IrAl5 [I4/mcm] by r²SCAN => N(E) within ~0.4 eV of E_F 0.271 states/eV per atom
ZnLa2Ca [P4mm], neutral missing Zn atom, calculated in a cell of 32 atoms by r²SCAN => N(E) within ~0.4 eV of E_F 1.123 states/eV per atom
LaBaSiGe [Cmc2_1] by GGA-PBEsol => E_form -0.70 eV atom⁻¹
Ta2MoGa [P4/mmm] by WC => N(E) within ~0.4 eV of E_F 0.600 states/eV per atom
Sr4YSe5 [I4/m], Hf substituting for Sr, 1 in 16 by r²SCAN => N(E) within ~0.4 eV of E_F 0.250 states/eV per atom
Ru3FeY2As2P2 [C2] by mBEEF (remark: doubtful: it includes the strain energy of another functional's geometry) => mixing energy relative to YRu2AsP and YFe2AsP in the I4mm structure 12.76 meV per atom
CuMg2TeO6 [P1], neutral missing Mg atom (6-fold site), calculated in a cell of 30 atoms by GGA-PBEsol => largest local magnetic moment (spin contribution) 0.622 μ_B
Ag4LiNaK2I8 [P222] by r²SCAN => electron band mass 0.50 m0